DFT results

r2SCAN meta-GGA gives RhPdSi$_2$ (Pmc2$_1$, #26) a formation energy from the elements of -0.71 eV atom⁻¹.
r²SCAN+rVV10 gives La$_3$Y$_4$Te$_8$ (C2/m, #12) a d$_{NN}$(Y–Te) of 3.07 Å and a d$_{NN}$(La–Te) of 3.14 Å.
r2SCAN meta-GGA gives La4RuGe (C2/c) a local magnetic moment on Ru of 0.04 Bohr magnetons.
r2SCAN meta-GGA predicts that Ba$_2$Pt$_6$GeAs (R-3m, #166) has a formation energy from the elements of -0.74 eV atom⁻¹.